First-principles data

compound & symmetry & system & theory & result \\
\hline
Nb₂In & I4/mmm, tetragonal & - & r2SCAN+SOC & DOS within ~0.4 eV of EF 0.808 states/eV per atom \\
Ba₃In₄Ge₂ & C2/m, monoclinic & - & r2SCAN & DOS within ~0.4 eV of EF 0.272 states/eV per atom \\
Sc3ZrO6 & P21/m & neutral Sc vacancy (site 1 of 3), 40-atom cell & PBEsol & DOS within ~0.4 eV of EF 0.058 states/eV per atom \\
FePt3Ni3 & Cm & - & PBEsol & DOS within ~0.4 eV of EF 1.222 states/eV per atom; electron spin polarization in an energy window around EF -48.32 %; highest spin moment of any atom 2.842 μB \\
Fe₆NiPtN₂ & Fm3̄m, cubic & - & SCAN & DOS within ~0.4 eV of EF 0.724 states/eV per atom; electron spin polarization in an energy window around EF -75.65 %; highest spin moment of any atom 2.789 μB \\
TiNbCAs & P3̄m1, trigonal & - & HSE06 & DOS within ~0.4 eV of EF 0.216 states/eV per atom \\
Mg₂ScPd₃ & P4/mmm, tetragonal & neutral antisite palladium on the magnesium sublattice (PdMg), periodic cell with 24 atoms & r2SCAN & DOS within ~0.4 eV of EF 0.414 states/eV per atom \\
TiMoN2 & P63/mmc & W substituting for Mo, 1 in 8 & AM05 & DOS within ~0.4 eV of EF 0.414 states/eV per atom \\
BaMgPt2In & I-4m2 & Ge substituting for In, 1 in 5 & PBEsol & DOS within ~0.4 eV of EF 0.476 states/eV per atom \\
W₃Co₂Rh & P1̄, triclinic & - & r2SCAN & DOS within ~0.4 eV of EF 0.804 states/eV per atom \\
HfTaSSe3 & P3m1 & neutral S vacancy, 24-atom cell & r2SCAN & DOS within ~0.4 eV of EF 0.276 states/eV per atom \\
VSiGe & P3₁12, trigonal & - & optB86b-vdW & DOS within ~0.4 eV of EF 0.495 states/eV per atom \\